First-principles data

| crystal | symmetry | system | method | remark | formation energy (E_F = E_g/2) [eV] |
|---|---|---|---|---|---|
| ordered CdTe0.75S0.25 | Pmn2_1, orthorhombic | V(Cd), 4b lattice site, (x, y, z) = (0.23, 0.68, 0.0), growth limit where this defect forms most easily | r²SCAN+rVV10 with HSE06 band edges | further charges may be stable | 1.43 |
| calcium pyroselenite | Pbca, orthorhombic | Li(i), in the growth regime where the defect forms most readily | r²SCAN with HSE06 band edges | further charges may be stable | 1.50 |
| Ag2BeSnSe4 | I-42m, tetragonal | Li(Be), in the growth regime where the defect forms most readily | r²SCAN+rVV10 with HSE06 band edges | - | 0.07 |
| KAuS5 | Ibam, orthorhombic | Cl(S), Wyckoff position 8j (0.07, 0.16, 0), chemical potential limit giving the lowest defect formation energy | r²SCAN with HSE06 band edges | - | 2.15 |
| half-Heusler titanium cobalt antimonide | - | O(Sb), in the growth regime where the defect forms most readily | r²SCAN with HSE06 band edges | - | 6.01 |
| anatase titania | - | Li(Ti), in the growth regime where the defect forms most readily | r²SCAN with HSE06 band edges | - | 2.97 |
| Cu2CdSiTe2Se2 | Fmm2 | Cd vacancy, in the growth that favours it most | r²SCAN+rVV10 with HSE06 band edges | - | 0.51 |
| AgInW2O8 | P2/c | N on O's site, site 4g at 0.38 0.12 0.9, in the growth that favours it most | r²SCAN with HSE06 band edges | - | 3.53 |